Calculations on Sc2GeTe [P63/mmc] (+3.6% uniaxial strain along [11-20]) with DFT-PBEsol yield a N(E) within ~0.2 eV of E_F of 0.225 states/eV per atom, a strain energy of 7.827 meV per atom and a uniaxial stress (tension positive) of 3.134 GPa.